DFT results

DFT (PBEsol) gives orthorhombic TaNiGe [Pnma] (relaxed using the r2SCAN functional, b the shortest axis and c the longest) a G/A (ballistic) across (001) of 0.337 ×10¹⁵ S/m², a G/A (ballistic) across (100) of 0.485 ×10¹⁵ S/m², a G/A (ballistic) across (010) of 0.355 ×10¹⁵ S/m², a G/A (ballistic) across (110) of 0.368 ×10¹⁵ S/m², a G/A (ballistic) across (101) of 0.436 ×10¹⁵ S/m² and a G/A (ballistic) across (011) of 0.354 ×10¹⁵ S/m².
LAK on r2SCAN geometries gives an O atom (bonded to 2 In and 1 Ga at 1.84 to 2.15 Å) in amorphous InGaZnO_x (In/Ga/Zn molar ratio 3/1/2) (non-defective cell, melt-quench realization 7) (remark: such values missed their lab check; a learned potential made the glass) an electric quadrupole coupling constant C_Q of the O-17 nucleus of 3.30 MHz.
DFT (r2SCAN) predicts that the Co interstitial (Co_i) in zinc-blende GeSi (remark: a lower state may be missing) has a number of unpaired electrons in the +1 charge state of 2, a number of unpaired electrons in the 0 charge state of 1, a number of unpaired electrons in the -1 charge state of 0.0, a Co local moment for q = +1 (PAW sphere) of 1.73 μB and a Co local moment for q = 0 (PAW sphere) of 1.08 μB.
HSE06 on r2SCAN geometries gives an O atom (bonded to 2 In, 1 Ga and 1 Zn; 3.86 Å from the defect) at an O vacancy (charge 0; the missing O was bonded to 3 In; nearest metals In at 1.9 Å, In at 1.9 Å, In at 2.0 Å, Ga at 3.5 Å and In at 3.8 Å) in amorphous InGaZnO_x (In/Ga/Zn molar ratio 3/1/1) (remark: such values missed their lab check; a learned potential made the glass) an electric quadrupole coupling constant C_Q of the O-17 nucleus of 3.08 MHz.